DFT results

tetragonal CuZn2CoS4 (space group I-42m), (1 1 1) surface plane by r²SCAN → surface energy 0.70 J/m2
orthorhombic SrLaInS4 (space group Pmc2_1) by r²SCAN+rVV10 → magnetic moment 0.00 μB/atom
cubic Mg2Pa2O7 (space group Fd-3m) by r²SCAN → density 7.47 g/cm³, energy above competing phases 163 meV/atom, cohesive energy 6.66 eV/atom
monoclinic WMoO6 (space group P2_1), (1 0 -2) surface plane by r²SCAN+U → ionization potential 9.07 eV